DFT results

HSE06 hybrid DFT run on orthorhombic SnCuZr in #62, r2SCAN structure, axes b < a < c finished: ballistic conductance per area (across the (111) plane) = 0.331 ×10¹⁵ S/m²
HSE06 hybrid DFT run on ZrCuGa in P63/mmc, r2SCAN structure (remark: the lattice has imaginary phonons at 295 K in one or more functionals) finished: ballistic conductance per area (across the (0001) plane) = 0.611 ×10¹⁵ S/m², ballistic conductance per area (across the (10-10) plane) = 0.552 ×10¹⁵ S/m², ballistic conductance per area (across the (11-20) plane) = 0.565 ×10¹⁵ S/m², ballistic conductance per area (across the (10-11) plane) = 0.613 ×10¹⁵ S/m²
DFT (PBEsol) run on La2Zn5Pb in Cmcm, r2SCAN structure, axes a < c < b finished: ballistic conductance per area (across the (111) plane) = 0.331 ×10¹⁵ S/m²
r2SCAN meta-GGA run on BaAu2In2 in Pnma, r2SCAN structure, axes b < a < c finished: ballistic conductance per area (across the (111) plane) = 0.441 ×10¹⁵ S/m²
r2SCAN+SOC run on B2 CdAg, r2SCAN structure (remark: the lattice has imaginary phonons at 295 K in one or more functionals) finished: ballistic conductance per area (across the (001) plane) = 0.829 ×10¹⁵ S/m², ballistic conductance per area (across the (110) plane) = 0.804 ×10¹⁵ S/m², ballistic conductance per area (across the (111) plane) = 0.854 ×10¹⁵ S/m²
HSE06 hybrid DFT run on Ni3Si in Pm-3m (remark: not checked against measurements; this method has a lower state, which isn't used) finished: ballistic conductance per area (across the (001) plane) = 0.221 ×10¹⁵ S/m², ballistic conductance per area (across the (110) plane) = 0.233 ×10¹⁵ S/m², ballistic conductance per area (across the (111) plane) = 0.233 ×10¹⁵ S/m², ballistic conductance per area (mean over all planes) = 0.230 ×10¹⁵ S/m²
HSE06 hybrid DFT run on tetragonal RhZr₂ in #140, r2SCAN structure (remark: the lattice has imaginary phonons at 295 K in one or more functionals) finished: ballistic conductance per area (across the (001) plane) = 0.576 ×10¹⁵ S/m², ballistic conductance per area (across the (100) plane) = 0.689 ×10¹⁵ S/m², ballistic conductance per area (across the (110) plane) = 0.666 ×10¹⁵ S/m², ballistic conductance per area (across the (101) plane) = 0.645 ×10¹⁵ S/m², ballistic conductance per area (across the (111) plane) = 0.666 ×10¹⁵ S/m²
DFT (PBEsol) run on cubic Al₂RhLi in #225, r2SCAN structure finished: ballistic conductance per area (across the (001) plane) = 0.903 ×10¹⁵ S/m², ballistic conductance per area (across the (110) plane) = 0.886 ×10¹⁵ S/m², ballistic conductance per area (across the (111) plane) = 0.898 ×10¹⁵ S/m²
DFT (PBEsol) run on ZrCu4Ag in F-43m, r2SCAN structure finished: ballistic conductance per area (across the (001) plane) = 0.628 ×10¹⁵ S/m², ballistic conductance per area (across the (110) plane) = 0.662 ×10¹⁵ S/m², ballistic conductance per area (across the (111) plane) = 0.645 ×10¹⁵ S/m²
r2SCAN meta-GGA run on TaCr2 in P63/mmc, r2SCAN structure finished: ballistic conductance per area (across the (0001) plane) = 0.657 ×10¹⁵ S/m², ballistic conductance per area (across the (10-10) plane) = 0.504 ×10¹⁵ S/m², ballistic conductance per area (across the (11-20) plane) = 0.521 ×10¹⁵ S/m², ballistic conductance per area (across the (10-11) plane) = 0.541 ×10¹⁵ S/m²
HSE06 hybrid DFT run on tetragonal Al₂Ga₂Ca in #139, r2SCAN structure finished: ballistic conductance per area (across the (001) plane) = 0.281 ×10¹⁵ S/m², ballistic conductance per area (across the (100) plane) = 0.457 ×10¹⁵ S/m², ballistic conductance per area (across the (110) plane) = 0.465 ×10¹⁵ S/m², ballistic conductance per area (across the (101) plane) = 0.436 ×10¹⁵ S/m², ballistic conductance per area (across the (111) plane) = 0.454 ×10¹⁵ S/m²
DFT (PBEsol) run on Heusler LuPd2In in Fm-3m, r2SCAN structure finished: ballistic conductance per area (across the (001) plane) = 0.700 ×10¹⁵ S/m², ballistic conductance per area (across the (110) plane) = 0.748 ×10¹⁵ S/m², ballistic conductance per area (across the (111) plane) = 0.791 ×10¹⁵ S/m²